SiHCl₃* → SiCl₃* + H* on O-precovered, Si-terminated tetragonal MoSi₂(112) (12.1 O/nm²), slab area 1.24 × 10⁻¹⁴ cm² per cell / harmonic transition-state theory on optB88-vdW//rev-vdW-DF2 (remark: the same calculation in rev-vdW-DF2 missed its lab check on clean surfaces' barriers; the layer has a lower arrangement that the search missed; the surface itself rearranges; may include a further rebuilding of the surface; only an estimate, as no saddle converged) / log10 of the reaction probability per collision from the gas (300 °C, if the layer doesn't block it): -7.0
cluster of 6 Ru atoms on the clean W termination of WC(0001), lowest-energy isomer identified, without surface reaction / RPBE (remark: the same calculation in r2SCAN+rVV10 missed its lab check; a larger cell may hold a lower, longer shape) / energy to split into adsorbed clusters of 4 and 2 atoms: 1.32 eV
gas-phase ion-pair formation e⁻ + SnCl(NMe2) → Sn(NMe2)⁺ + Cl⁻ + e⁻ / CCSD(T)//ωB97X-D3(BJ) (remark: not checked against measurements) / thermochemical threshold energy at 0 K: 6.89 eV
α-Sb₂Te₃, F in an interstitial position / DD-RSH-CAM (remark: a lower state may be missing; this method missed its lab check) / highest stable charge: 0.00 e / lowest stable charge: -1 e
isolated system of one neutral oxygen atom and one neutral bismuth atom, lowest electronic state found, unrestricted calculation / scalar-relativistic r2SCAN / expectation value of S² (0.2 Å apart): 3.76 / expectation value of S² (0.25 Å apart): 3.76 / expectation value of S² (0.3 Å apart): 3.76 / expectation value of S² (0.35 Å apart): 3.75 / expectation value of S² (0.4 Å apart): 3.76 / expectation value of S² (0.45 Å apart): 3.76
a-In-Ga-O (cation ratio In:Ga = 2:1), O atom (bonded to 2 In and 1 Ga; 2.74 Å from the defect) at an O vacancy (charge +2; the missing O was bonded to 1 In and 2 Ga; nearest metals Ga at 2.3 Å, Ga at 2.4 Å, In at 2.4 Å, Ga at 3.1 Å and Ga at 3.1 Å) / LAK on r2SCAN geometries (remark: such values missed their lab check; a learned potential made the glass; the structure isn't a minimum in HSE06; includes a lasting rearrangement of the glass) / quadrupole coupling C_Q of ¹⁷O: 5.38 MHz
wurtzite ZnO with 25% Be on the cation sublattice, single-domain (0001) epitaxial film, +1% biaxial strain, alloy modeled by one Zn₃₆Be₁₂O₄₈ SQS / DFT (r2SCAN) (remark: not checked against measurements) / elastic constant C11: 235 GPa / elastic constant C12: 121 GPa / elastic constant C13: 109 GPa / elastic constant C33: 234 GPa / elastic constant C44: 54 GPa
amorphous TiSi2O6, reaction Ti-O + H2O → Ti-OH + H-O of one molecule with one Ti-O bond, lowest found in a search over such bonds / rev-vdW-DF2 on r2SCAN+rVV10 geometries (remark: the same calculation in r2SCAN+rVV10 missed its lab check on reaction energies; a learned potential made the glass; the search is unsure in glasses with a metal) / reaction energy (from the free gas and the empty glass, negative if favourable): -1.34 eV
gaseous ethylbenzene (PhEt), C atom (bonded to 3 H and C), isolated-molecule calculation / PBEsol ΔSCF on r2SCAN+rVV10 geometries / core-level C 1s binding energy (from the vacuum level, calibrated to one measured line): 290.48 eV / core-level C 1s binding-energy shift (relative to C bonded to 4 H in gaseous CH4): -0.36 eV
trigonal SiO₂ in P3₁21, trigonal, α-quartz phase, (0001) biaxial tension with equal in-plane strains, zero out-of-plane normal stress / DFT-PBEsol (remark: past the peak, where the crystal may have given way; past the first instability in r2SCAN) / mean in-plane true stress (at 40% biaxial strain): 47.1 GPa
gas-phase reaction Mg(OEt)2 → Mg(OEt) + OEt / a collision-limit estimate on r2SCAN-D4//PBE0-D3(BJ) (remark: not checked against measurements) / log10 of an upper bound on the high-pressure rate constant in s⁻¹ (200 °C): -21.0 / log10 of an upper bound on the high-pressure rate constant in s⁻¹ (300 °C): -14.0 / log10 of an upper bound on the high-pressure rate constant in s⁻¹ (400 °C): -9.0
O-precovered Ru(0001) (0.25 ML, hcp sites, 2×2), F atom (bonded to C; one of 3 alike) of intact adsorbed CF3COOH, θ = 0.99 nm⁻² / PBEsol ΔSCF on r2SCAN+rVV10 geometries (remark: not checked against measurements; a charge-transfer final state, so the main line may lie higher) / core-level F 1s binding-energy shift (relative to F bonded to C in gaseous CF3COOH, after adding the adsorbate-free surface's work function): -1.31 eV
gas-phase dissociation BCl(NH3)⁻ (in loosely held pieces) → B(NH3)⁻ (as loosely held pieces) + Cl / ωB97M-V//ωB97X-D3(BJ) (remark: not checked against measurements; the ion is at best metastable; a dipole-bound anion wouldn't show in this basis) / dissociation energy at 0 K: 1.14 eV
Si(110) surface with all other surface sites capped by H, reaction Si2H6(g) → SiH3* + SiH3* (dissociative adsorption) at two bonded surface atoms (bare Ge and bare Ge), slab model with a 1.25 nm² lateral cell / rev-vdW-DF2//r2SCAN+rVV10 (remark: not checked against measurements) / adsorption energy before reaction (negative if bound): -0.39 eV / reaction energy (from the separated reactants to the product): -1.76 eV
CuAl in C2/m, (310) surface, outer planes as cut: Cu/Cu/Al/Cu at depths of 0.0/0.3/0.5/0.8 Å, axes: 12.1 × 4.1 × 6.9 Å / optB88-vdW//rev-vdW-DF2 (remark: not checked against measurements) / work function: 4.69 eV
a-InGaZnO (In:Ga:Zn = 3:2:1), Ga atom (bonded to 4 O; 3.36 Å from the defect) at an O vacancy holding one H (charge +1; as H on metal; the missing O was bonded to 2 In and 2 Ga; nearest metals In at 2.0 Å, Ga at 2.3 Å, In at 2.3 Å, Ga at 2.4 Å and In at 2.9 Å) / HSE06 on r2SCAN geometries (remark: such values missed their lab check; a learned potential made the glass) / quadrupole coupling C_Q of ⁷¹Ga: 25.6 MHz